Calculated properties

crystal; system; functional; remark; result
α-MoO3; O-site Br (BrO), Wyckoff position 4c, coordinated by 1 Mo at an average distance of 1.67 Å, most favourable growth conditions, Δμ_Br = -1.08 eV and Δμ_O = -1.59 eV relative to the elemental phases; r2SCAN+rVV10 with HSE06 band edges; "a lower state may be missing; not converged with the cell's size; not checked against measurements"; "E_f(q = +1, E_F = E_VBM) -0.22 eV; defect formation energy E^f for a mid-gap Fermi level 1.41 eV"
the reaction Ru(dmbd)(CO)3* → Ru(dmbd)(CO)2* + CO* on Al-terminated RuAl(100) precovered with 1.9 CH3CH(CH2)CH3 per nm²; 1.61 nm² cell, dmbd: 2,3-dimethylbutadiene; r2SCAN+rVV10//rev-vdW-DF2; "the same calculation in rev-vdW-DF2 missed its lab check on clean surfaces' barriers; the saddle has no imaginary mode on a rigid slab; any barrier to entering the layer is left out"; E_TS relative to the gas-phase reactant -0.80 eV